Computed values

With PBEsol, we obtain for IrW in P2/m a calculated band-gap energy of 0.00 eV.
Calculations on a neutral Mn-site vacancy in Lu2MnSi4 in Amm2 (Mn-rich) with r²SCAN yield a defect formation enthalpy ΔHf of -0.39 eV.
With r²SCAN, we obtain for Tl3Lu3WO12 in R3 a mean atomic volume of 13.3 Å³ per atom.
With r²SCAN, we obtain for the (310) NNi2W3 surface in P4132 (no spin) a surface energy per unit area of 2.77 J m⁻².